Crystal & System & Method & Remark & log₁₀ of the net reaction rate per surface site (s⁻¹) at 250 °C, side reactions ignored & log₁₀ of the net reaction rate per surface site (s⁻¹) at 400 °C, side reactions ignored & log₁₀ of the net reaction rate per surface site (s⁻¹) at 550 °C, side reactions ignored \\
\hline
amorphous SiO2 with 4.1 OH per nm² & reaction O-H* + WCl5 → O-WCl4* + HCl at a full inhibitor layer of acetic acid (bound by AcOH + OH* → C2H3O2* + H2O; 3.4 per nm²), 1.45 nm² cell, gas at 10 Pa & transition-state theory on r²SCAN+rVV10 & not checked against measurements; one patch of a glass that a learned potential made; the slab has a lower form; with estimated vibrations & -13.6 & -10.6 & -8.7 \\